AuCu (I4_1/amd) by MS1 => density of states within about 0.2 eV of the Fermi level 0.288 states/eV per atom, mean Fermi velocity 11.12 10⁵ m/s
GdSbO4 (P2/c) by PBEsol => electron effective mass 0.40 electron masses